[r²SCAN] Ba2ZnSn2 (C2/m): Drude plasma energy ħΩ_p = 0.94 eV, rms Fermi velocity ⟨v_F²⟩^(1/2) = 4.75 ×10⁵ m/s, electrical resistivity times electron MFP = 280 ×10⁻¹⁶ Ω m², lowest plasma frequency ωp = 0.71 eV, Drude plasma energy (maximum over directions) = 1.22 eV, resistivity scaling figure of merit ρλ for the best axis = 174 ×10⁻¹⁶ Ω m²